Computed values

Q: What does DFT (r2SCAN) give for CsHg(SO4)2 (space group P-3, no. 147)?
A: The magnetization is 0.059 T and the spin polarization at the Fermi level is -100 %.

Q: What does DFT (r2SCAN) give for Nb2InB (space group P63/mmc, no. 194)?
A: The avg. Bader charge (Nb) is 1.10 e, the avg. Bader charge (In) is -0.55 e and the avg. Bader charge (B) is -1.66 e.

Task: estimate the DFT (r2SCAN) result for ErAuIn (space group P-62m).
Answer: heat of formation -0.87 eV atom⁻¹

Q: What does DFT (r2SCAN) give for NiB4 (space group Cm, no. 8)?
A: The unscreened intraband plasma energy is 2.43 eV, the lowest bare plasma energy over all polarisations is 2.12 eV, the lowest plasmon energy is 23.60 eV, the interband absorption edge is 0.35 eV, the solar absorptance αs (opaque) is 56 % and the light transmittance τv of a 10 nm layer is 39 %.

Task: estimate the r²SCAN+rVV10 result for Cs2TlSn2Br7 (space group I4/mmm, no. 139).
Answer: electric field gradient Vzz at Cs -3.13 ×10²¹ V/m², asymmetry parameter of the electric field gradient at Cs 0.00, magnitude of the Cs quadrupole coupling constant 0.260 MHz, highest zero-field quadrupole resonance frequency of the Cs nuclei 0.056 MHz, electric field gradient Vzz at Tl 0.21 ×10²¹ V/m² and asymmetry parameter of the electric field gradient at Tl 0.00

Task: estimate the r²SCAN+rVV10 result for AgNb3VS8 (space group R3m, no. 160).
Answer: d ln μ/d ln V of the magnetic moment μ 0.80 and B 48.4 GPa

Q: What does r²SCAN+U give for Y3VO6 (space group Cmc21, no. 36)?
A: The V/N is 13.2 A^3/atom.

Q: What does DFT (r2SCAN) give for Ca3PtAl3Ge2 (space group P-62m, no. 189)?
A: The V/N is 20.2 A^3/atom.

Q: What does DFT (r2SCAN) give for In3Ga2Sn4 (space group C2/c)?
A: The N_5s(EF) of In in states/(eV·In atom) is 0.087, the N_5p(EF) of In in states/(eV·In atom) is 0.26, the N_4s(EF) of Ga in states/(eV·Ga atom) is 0.062, the N_4p(EF) of Ga in states/(eV·Ga atom) is 0.25, the N_5s(EF) of Sn in states/(eV·Sn atom) is 0.057 and the N_5p(EF) of Sn in states/(eV·Sn atom) is 0.32.

Task: estimate the r²SCAN shifted to the HSE06 gap result for Sr7V4Te12O41 (space group P-1).
Answer: principal refractive index at 589 nm (36° from b) 2.01, n(589 nm) at 45° from the a axis 2.04 and n (λ = 589 nm, E at 8° to c) 2.11

Q: What does DFT (r2SCAN) give for Ca3AgAl3Si2 (space group P-62m, no. 189)?
A: The 4d-projected electron count per Ag site in the occupied bands is 9.7, the occupied Ag 4d band centre relative to EF is -5.80 eV, the 3p-projected electron count per Al site in the occupied bands is 2.5, the occupied Al 3p band centre relative to EF is -3.21 eV, the 3p-projected electron count per Si site in the occupied bands is 3.6 and the occupied Si 3p band centre relative to EF is -2.53 eV.

Task: estimate the DFT (r2SCAN) result for Sc4SbSe2S (space group P2/m, no. 10).
Answer: stiffness coefficient c44 67.6 GPa, stiffness coefficient c55 65.1 GPa, stiffness coefficient c66 51.3 GPa, stiffness coefficient c15 -21.3 GPa, stiffness coefficient c25 22.0 GPa and stiffness coefficient c35 0.7 GPa

Task: estimate the hybrid DFT (HSE06) result for ScSeAt (space group Pmmn).
Answer: calculated Eg^dir 2.08 eV, calculated Eg (with SOC) 1.39 eV and calculated direct band gap with SOC 1.50 eV

Task: estimate the DFT (r2SCAN) result for V2CrNi6 (space group C2/m).
Answer: 3d-projected electron count per V site in the occupied bands 4.0, occupied V 3d band centre relative to EF -2.37 eV, 3d-projected electron count per Cr site in the occupied bands 5.1, occupied Cr 3d band centre relative to EF -2.32 eV, 3d-projected electron count per Ni site in the occupied bands 8.8 and occupied Ni 3d band centre relative to EF -2.25 eV

Q: What does DFT (r2SCAN) give for Li6Yb(BO3)3 (space group P21/c)?
A: The net spin moment is 0.05 μB/atom.

Q: What does r²SCAN+U give for MgFeV(P2O7)2 (space group P1, no. 1)?
A: The electron density-of-states effective mass is 21 mₑ, the electron effective density of states (Nc) at room temperature is 2.4e+21 cm^-3, the gap to the next-higher conduction band in the same spin channel is 0.03 eV, the ΔE from CBM to opposite-spin CBM is 1.93 eV, the hole effective mass mh* is 20 mₑ and the density of states effective mass of holes is 9.0 mₑ.

Q: What does DFT (r2SCAN) give for Gd3Lu5O12 (space group P1, no. 1)?
A: The stiffness coefficient c24 is 0.5 GPa, the stiffness coefficient c25 is 0.6 GPa, the stiffness coefficient c26 is -8.9 GPa, the stiffness coefficient c34 is 1.0 GPa, the stiffness coefficient c35 is 0.8 GPa and the stiffness coefficient c36 is 8.6 GPa.

Task: estimate the r²SCAN+rVV10 result for Y4Sb2TeSe (space group P2/m, no. 10).
Answer: 5s-projected electron count per Te site in the occupied bands 1.6, occupied Te 5s band centre relative to EF -12.90 eV, 5p-projected electron count per Te site in the occupied bands 4.5, occupied Te 5p band centre relative to EF -4.57 eV, 4p-projected electron count per Se site in the occupied bands 4.7 and occupied Se 4p band centre relative to EF -4.90 eV

Q: What does hybrid DFT (HSE06) give for Tl3TbBi2Te6 (space group C2/m, no. 12) (remark: 4f levels left out)?
A: The calculated Eg^dir is 1.41 eV.

Task: estimate the DFT (r2SCAN) result for MnFe4 (space group I4/m).
Answer: N(EF) 0.76 per eV per atom

Task: estimate the DFT (r2SCAN) result for La3PO3 (space group C2/m, no. 12).
Answer: V/N 20.7 A^3/atom

Q: What does DFT (r2SCAN) give for K3VO3S (space group P21/m, no. 11)?
A: The 3p-projected electron count per S site in the occupied bands is 5.0 and the centre of gravity of the occupied S 3p states with respect to the top of the valence band is -0.78 eV.

Task: estimate the DFT (r2SCAN) result for SrPbSiO4 (space group P212121, no. 19).
Answer: E_hull 0.0 meV/atom, cohesive energy Ec 5.65 eV atom⁻¹, ρ_calc 6.26 g cm⁻³ and spin-orbit-corrected formation energy per atom -2.661 eV atom⁻¹

Q: What does DFT (r2SCAN) give for Tm2Co2Al (space group Immm, no. 71)?
A: The net magnetic moment excluding 4f moments is 0.00 μB per formula unit.